| formula | system | functional | remark | result |
|---|---|---|---|---|
| Zn(C2H5)2 on Ir(111) + 2.5 Me-amd/nm² precoverage | 1.61 nm² cell, Me-amd: N,N'-dimethylacetamidinate | rev-vdW-DF2 | this method missed its lab check on clean surfaces; an adsorbed state may be short-lived | adsorbate binding energy (negative = attractive) -1.14 eV |
| Ru(CO)5 on RuAl(100) with Al termination and an H precoverage of 16.1 per nm² | surface cell area 1.61 nm² | optB88-vdW//rev-vdW-DF2 | the same calculation in rev-vdW-DF2 missed its lab check on clean surfaces | adsorbate binding energy (negative = attractive) -2.53 eV; change in adsorption energy relative to the clean surface (positive = weaker binding) -0.38 eV |
| BH3 adsorbed on Mo(321) precovered with 7.2 Cl per nm² | 1.11 nm² cell | optB88-vdW//rev-vdW-DF2 | the same calculation in rev-vdW-DF2 missed its lab check on clean surfaces; the layer rearranges into a higher form than its reference, and a lower one may exist | adsorbate binding energy (negative = attractive) -2.04 eV; change in adsorption energy relative to the clean surface (positive = weaker binding) 0.60 eV |